Calculations on In-site-doped InP (F-43m) with 6.1×10²⁰ Hg atoms per cm³ (3.12% of that sublattice) (ordered neutral dopants, r2SCAN+rVV10 lattice parameters of the pristine host, spin-orbit coupling neglected) with TASK on r²SCAN geometries (remark: not checked against measurements) yield a number of mobile holes per impurity atom of 1.
With HSE06 on r²SCAN geometries, we obtain for BAs (F-43m) with 3.12% of the B atoms replaced by Zn (1.1×10²¹ cm⁻³) (periodically repeated neutral dopants, lattice constants fixed at the undoped r2SCAN values, no SOC) (remark: not checked against measurements) a number of mobile holes per impurity atom of 1 and a calculated forbidden energy gap of the dopant-free host of 1.825 eV.
With TASK on r²SCAN geometries, we obtain for BAs (F-43m) with 3.12% of the B atoms replaced by Mg (1.1×10²¹ cm⁻³) (periodically repeated neutral dopants, lattice constants fixed at the undoped r2SCAN values, no SOC) (remark: not checked against measurements) a number of mobile holes per impurity atom of 1.
With r2SCAN, we obtain for GaAlAs2 (space group P-4m2) with 12.5% of the Ga atoms replaced by Cd (1.4×10²¹ cm⁻³) (ordered alloy, periodically repeated neutral dopants, lattice constants fixed at the undoped r2SCAN values, no SOC) (remark: not checked against measurements) a number of mobile holes per impurity atom of 1.
With HSE06 on r²SCAN geometries, we obtain for SiGe (F-43m) with V on 3.12% of the Si sites (7.3×10²⁰ cm⁻³) (ordered alloy, periodic array of neutral dopants, at the undoped r2SCAN lattice, no spin-orbit coupling) (remark: not checked against measurements) a number of mobile holes per impurity atom of 1 and a calculated forbidden energy gap of the dopant-free host of 1.091 eV.